DFT results

* rearranged form of amorphous Si3N4 with NH2 and NH, then modified (added HCl: 5.2 per nm²), recoil ejection of NH4 from the surface, kick along the outward normal to the group NH4 as a whole, which has no covalent bonds to the surface and whose N lies 1.01 Å below the highest atom, 1.16 nm² cell at 0 K, one trajectory after a recoil of 5.975 eV: r²SCAN molecular dynamics (remark: a learned potential made the glass) restoring force on the NH$_{4}$ group at t = 6.73 fs 0.69 eV/Å, restoring force on the NH$_{4}$ group at t = 13.57 fs 0.97 eV/Å, restoring force on the NH$_{4}$ group at t = 20.3 fs 1.08 eV/Å, restoring force on the NH$_{4}$ group at t = 26.74 fs 1.07 eV/Å, restoring force on the NH$_{4}$ group at t = 34.7 fs 1.00 eV/Å, restoring force on the NH$_{4}$ group at t = 42.68 fs 0.87 eV/Å